Simulation summary

| crystal | symmetry | case | theory | magnetic moment per atom [Bohr magnetons per atom] |
|---|---|---|---|---|
| CoCl2 | - | two-dimensional structure, uniaxial ε = +1.5% along the shortest lattice translation | GGA-PBEsol | 1.0 |
| Ru3Ir2Co | C2/m | (100) in-plane biaxial strain of +1% | GGA-PBE | 0.1 |
| KMnF3 | P4/mmm | - | LDA (VWN) | 0.0 |
| MnNBr | P-6m2 | at the lattice parameters of ReNBr | DFT-LDA | 0.6 |
| Fe7PdB4 | Amm2 | under an applied pressure of 2.5 GPa | GGA-PBE | 1.1 |
| Mn4CoVO8 | P-1 | - | PBE+U | 0.6 |
| LiNiO2 | Imma | - | GGA-PBEsol | 0.1 |
| WC-type VC | - | under biaxial strain of +2% in the (0001) plane, other dimensions fixed | GGA-PBEsol | 0.3 |